formula & space group & case & method & remark & result \\
\hline
YSc4InN6 & Amm2 & +2.4% biaxial strain in the (001) plane & MACE-MPA-0 (machine-learned potential) & - & elastic strain energy 9.131 meV per atom; average in-plane normal stress (+ tensile, − compressive) 4.112 GPa \\
ordered Ge$_{0.75}$Si$_{0.25}$ & P$\bar{4}$m2 & +2% uniaxial strain along [001], other dimensions held & DFT (PBE) & - & elastic strain energy 3.057 meV per atom; σ (uniaxial, tension positive) 2.302 GPa \\
Hf2PtNiGe2 & P-4m2 & +2% biaxial strain in the (001) plane & r2SCAN meta-GGA & - & elastic strain energy 9.991 meV per atom; average in-plane normal stress (+ tensile, − compressive) 4.507 GPa \\
ordered Sn$_{0.5}$Si$_{0.5}$ & Pmma & -3% biaxial strain in the (010) plane & GFN1-xTB (tight binding) & - & elastic strain energy 14.38 meV per atom; average in-plane normal stress (+ tensile, − compressive) -2.509 GPa \\
Al8P7As & Cm & +2% biaxial strain in the (010) plane & PET-OMAD-S (machine-learned potential) & - & elastic strain energy 7.510 meV per atom; average in-plane normal stress (+ tensile, − compressive) 2.808 GPa \\
ordered Sn$_{0.25}$Ge$_{0.25}$Si$_{0.5}$O$_2$ & Pm & +1.6% uniaxial strain along [001] & rigid-ion Morse (force field) & - & elastic strain energy 2.380 meV per atom; σ (uniaxial, tension positive) 5.040 GPa \\
elemental iron & I4/mmm & -3% biaxial strain in the (100) plane & PET-OMat-S (machine-learned potential) & doubtful & elastic strain energy 27.98 meV per atom; average in-plane normal stress (+ tensile, − compressive) -16.57 GPa \\
Cu2CdSnO4 & C2/m & -1% biaxial strain in the (001) plane & MACE-MPA-0+D3(BJ) (machine-learned potential) & - & elastic strain energy 1.770 meV per atom; average in-plane normal stress (+ tensile, − compressive) -1.993 GPa \\
boron nitride & - & 2D slab, +1.5% biaxial strain in its plane & r2SCAN meta-GGA & - & elastic strain energy 13.08 meV per atom; average in-plane stress (tensile positive) 5.188 N/m \\
ordered Mg$_{0.75}$Zn$_{0.25}$S$_{0.75}$Se$_{0.25}$ & Pmm2 & -3% biaxial strain in the (001) plane, other dimensions held & WC & - & elastic strain energy 17.39 meV per atom; average in-plane normal stress (+ tensile, − compressive) -4.345 GPa \\
ordered Ba$_{0.5}$Sr$_{0.5}$Cd$_2$Si$_2$ & Cm & +1% biaxial strain in the (001) plane & DFT (PBEsol) & - & elastic strain energy 1.606 meV per atom; average in-plane normal stress (+ tensile, − compressive) 1.173 GPa \\
cubic barium metatitanate & Pm$\bar{3}$m & +1% biaxial strain in the (111) plane & rigid-ion Morse (force field) & - & elastic strain energy 2.946 meV per atom; average in-plane normal stress (+ tensile, − compressive) 3.615 GPa \\
Mo1 Te4 Ti1 & P$\bar{6}$m2 & +3% biaxial strain in the (0001) plane & rev-vdW-DF2 & doubtful & elastic strain energy 17.05 meV per atom \\
Fe2 Ni5 Pt1 & Pmm2 & +2% uniaxial strain along [001] & PET-OMat-S (machine-learned potential) & - & elastic strain energy 2.232 meV per atom; σ (uniaxial, tension positive) 3.119 GPa \\
Sb2 Se2 Sn1 Te2 & - & 2D slab, +1.6% uniaxial strain along a shortest lattice vector & DFT (PBE) & - & elastic strain energy 1.151 meV per atom; in-plane uniaxial stress (+ tensile, − compressive) 1.192 N/m \\
ordered ZnS$_{0.6}$Se$_{0.4}$ & R3m & +2.4% uniaxial strain along [1-100] & Stillinger-Weber (force field) & - & elastic strain energy 3.166 meV per atom; σ (uniaxial, tension positive) 2.035 GPa \\